According to DFT (r2SCAN), Bi₄Te₅S [Cm, monoclinic] (remark: the doped crystal may be unstable) has an electron-phonon coupling λ with 0.05 electrons per atom in r2SCAN of 0.67, a logarithmic mean energy of the phonons that couple with 0.05 electrons per atom in r2SCAN of 6.3 meV, a superconducting temperature by anisotropic theory with 0.05 electrons per atom in r2SCAN of 2.1 K and a superconducting temperature with 0.05 electrons per atom in r2SCAN of 2.0 K.
At the DFT (r2SCAN) level, Bi₂GeTe₄ [R3̄m, rhombohedral] shows an electron-phonon coupling λ with 0.05 electrons per atom in r2SCAN of 0.59, a logarithmic mean energy of the phonons that couple with 0.05 electrons per atom in r2SCAN of 6.0 meV, a superconducting temperature by anisotropic theory with 0.05 electrons per atom in r2SCAN of 1.4 K and a superconducting temperature with 0.05 electrons per atom in r2SCAN of 1.3 K.
According to DFT (r2SCAN), GaSiTe [R3̄m, rhombohedral] has an electron-phonon coupling λ with 0.05 electrons per atom in r2SCAN of 0.45, a logarithmic mean energy of the phonons that couple with 0.05 electrons per atom in r2SCAN of 13.9 meV, a superconducting temperature by anisotropic theory with 0.05 electrons per atom in r2SCAN of 1.3 K and a superconducting temperature with 0.05 electrons per atom in r2SCAN of 1.0 K.
According to DFT (r2SCAN), Mg2ZnAs2 [P3m1] has an electron-phonon coupling λ with 0.05 electrons per atom in r2SCAN of 0.318, a logarithmic mean energy of the phonons that couple with 0.05 electrons per atom in r2SCAN of 12.2 meV, a superconducting temperature by anisotropic theory with 0.05 electrons per atom in r2SCAN of 0.1 K and a superconducting temperature with 0.05 electrons per atom in r2SCAN of 0.0 K.
According to DFT (r2SCAN), SbSiTe3 [R-3] has an electron-phonon coupling λ with 0.05 electrons per atom in r2SCAN of 1.59, a logarithmic mean energy of the phonons that couple with 0.05 electrons per atom in r2SCAN of 6.1 meV, a superconducting temperature by anisotropic theory with 0.05 electrons per atom in r2SCAN of 10.1 K and a superconducting temperature with 0.05 electrons per atom in r2SCAN of 9.9 K.
At the DFT (r2SCAN) level, PbCl2-type calcium fluoride shows an electron-phonon coupling λ with 0.05 electrons per atom in r2SCAN of 0.55, a logarithmic mean energy of the phonons that couple with 0.05 electrons per atom in r2SCAN of 15.7 meV, a superconducting temperature by anisotropic theory with 0.05 electrons per atom in r2SCAN of 3.0 K and a superconducting temperature with 0.05 electrons per atom in r2SCAN of 2.8 K.
At the DFT (r2SCAN) level, Ca₂Ge (dicalcium germanide) [Pnma, orthorhombic] shows an electron-phonon coupling λ with 0.05 electrons per atom in r2SCAN of 0.21, a logarithmic mean energy of the phonons that couple with 0.05 electrons per atom in r2SCAN of 12.6 meV, a superconducting temperature by anisotropic theory with 0.05 electrons per atom in r2SCAN of 0.0 K and a superconducting temperature with 0.05 electrons per atom in r2SCAN of 0.0 K.
According to DFT (r2SCAN), InSiTe₃ [P3̄1m, trigonal] has an electron-phonon coupling λ with 0.05 electrons per atom in r2SCAN of 0.27, a logarithmic mean energy of the phonons that couple with 0.05 electrons per atom in r2SCAN of 9.8 meV, a superconducting temperature by anisotropic theory with 0.05 electrons per atom in r2SCAN of 0.0 K and a superconducting temperature with 0.05 electrons per atom in r2SCAN of 0.0 K.
According to DFT (r2SCAN), Sn₃Bi₂Se₆ [R3̄m, rhombohedral] has an electron-phonon coupling λ with 0.05 electrons per atom in r2SCAN of 0.43, a logarithmic mean energy of the phonons that couple with 0.05 electrons per atom in r2SCAN of 6.8 meV, a superconducting temperature by anisotropic theory with 0.05 electrons per atom in r2SCAN of 0.4 K and a superconducting temperature with 0.05 electrons per atom in r2SCAN of 0.4 K.
According to DFT (r2SCAN), BeZn₃Se₄ [P4̄3m, cubic] has an electron-phonon coupling λ with 0.05 electrons per atom in r2SCAN of 0.472, a logarithmic mean energy of the phonons that couple with 0.05 electrons per atom in r2SCAN of 11.6 meV, a superconducting temperature by anisotropic theory with 0.05 electrons per atom in r2SCAN of 1.1 K and a superconducting temperature with 0.05 electrons per atom in r2SCAN of 1.0 K.
According to DFT (r2SCAN), SiTe [Cmc21] has an electron-phonon coupling λ with 0.05 electrons per atom in r2SCAN of 2.06, a logarithmic mean energy of the phonons that couple with 0.05 electrons per atom in r2SCAN of 4.2 meV, a superconducting temperature by anisotropic theory with 0.05 electrons per atom in r2SCAN of 8.6 K and a superconducting temperature with 0.05 electrons per atom in r2SCAN of 8.4 K.
At the DFT (r2SCAN) level, orthorhombic dicalcium silicide shows an electron-phonon coupling λ with 0.05 electrons per atom in r2SCAN of 0.18, a logarithmic mean energy of the phonons that couple with 0.05 electrons per atom in r2SCAN of 15.6 meV, a superconducting temperature by anisotropic theory with 0.05 electrons per atom in r2SCAN of 0.0 K and a superconducting temperature with 0.05 electrons per atom in r2SCAN of 0.0 K.